compound  space group  case  method  remark  result
Rh₂ThSi₂  I4/mmm  (100) slab, d_slab = 4.1 Å  DFT-PBEsol  -  density of electronic states g(E) within roughly 0.2 eV on either side of the Fermi level 0.886 states/eV per atom
Co2Cu  P2/m  (001) surface, 12.1 Å film  rev-vdW-DF2  -  density of electronic states g(E) within roughly 0.2 eV on either side of the Fermi level 1.109 states/eV per atom; spin polarization near the Fermi level -70.51 %; largest local magnetic moment (spin contribution) 1.685 μB
ZrHf₂Se₅Te  Cm  -  PBE+D3(BJ)  doubtful  density of electronic states g(E) within roughly 0.2 eV on either side of the Fermi level 0.117 states/eV per atom
Fe3Co  Cmmm  (010) surface, 5.9 Å film  DFT-PBEsol  doubtful  density of electronic states g(E) within roughly 0.2 eV on either side of the Fermi level 0.903 states/eV per atom
TaPtS3Se  Pm  sheet, 2 layers  PBE+D3(BJ)  -  density of electronic states g(E) within roughly 0.2 eV on either side of the Fermi level 0.604 states/eV per atom
cerium monotelluride  -  thin film exposing the (001) face, around 12 angstroms thick, outermost tellurium swapped out for nitrogen  DFT-PBEsol  -  density of electronic states g(E) within roughly 0.2 eV on either side of the Fermi level 3.403 states/eV per atom; spin polarization near the Fermi level 72.92 %; largest local magnetic moment (spin contribution) 1.303 μB
CrAu3  Pm-3m  -  DFT-PBEsol  -  density of electronic states g(E) within roughly 0.2 eV on either side of the Fermi level 0.480 states/eV per atom; average Fermi velocity 4.808 10⁵ m/s; spin polarization near the Fermi level 5.36 %; largest local magnetic moment (spin contribution) 3.721 μB; shear modulus (VRH average) 31.37 GPa; E_Hill 88.63 GPa
α-chromium  -  (001) slab, d_slab = 9.9 Å  DFT-r2SCAN  doubtful  density of electronic states g(E) within roughly 0.2 eV on either side of the Fermi level 1.224 states/eV per atom
HgMg₂  Pnma  (100) slab, d_slab = 12.2 Å  DFT (LDA)  -  density of electronic states g(E) within roughly 0.2 eV on either side of the Fermi level 0.296 states/eV per atom
IrPt  R-3m  (10-10) surface, 4.7 Å film  DFT (LDA)  -  density of electronic states g(E) within roughly 0.2 eV on either side of the Fermi level 1.356 states/eV per atom
YLaSb₂  R3̄m  (112̄0) slab, d_slab = 9.0 Å  DFT-PBE  doubtful  density of electronic states g(E) within roughly 0.2 eV on either side of the Fermi level 0.240 states/eV per atom
SnHfGe2  R3m  (11-20) surface, 17.4 Å film  DFT-r2SCAN  doubtful: the cells may differ in a second way, such as a distortion that only some of them made, so their differences needn't come from the stated change  density of electronic states g(E) within roughly 0.2 eV on either side of the Fermi level 0.410 states/eV per atom